Simulation summary

According to PBEsol, V5Zn intermetallic (Cmmm) has a room-temperature resistivity of 46 μΩ·cm.
According to HSE06, MoW3O12 (molybdenum tungsten oxide) (Pm) (ε_biax = +0.8% in the (001) plane) (remark: without LO-TO splitting) has a highest optical phonon frequency at Γ of 1066 cm⁻¹.
According to vdW-DF3-opt1, Ca2ICl3 (Cm) has a ΔE_f of -2.5 eV atom⁻¹.
At the PBEsol level, IrRu (I41/amd) shows a 300 K lattice-scattering resistivity in the basal plane of 6.223 μΩ·cm, a ρ_c (phonon-limited, 300 K) of 6.843 μΩ·cm, a dimensionless electron–phonon coupling λ_el-ph of 0.501 and an electron mean free path at room temperature of 6.844 nm.
At the HSE06 level, Cd2SeTe (R3m) shows a mean atomic volume of 32 A^3/atom.
According to r²SCAN, SrLaPd2 intermetallic (P4/mmm) has a 300 K lattice-scattering resistivity in the basal plane of 17.32 μΩ·cm, a ρ_c (phonon-limited, 300 K) of 20.95 μΩ·cm, a dimensionless electron–phonon coupling λ_el-ph of 0.279 and an electron mean free path at room temperature of 10.41 nm.
According to vdW-DF3-opt1, Cu2MgSbS4 (I-42m) has a mean atomic volume of 21 A^3/atom.
According to HSE06, Ca3In2Ge (calcium indium germanide) (Cmmm) has a mean atomic volume of 27 A^3/atom.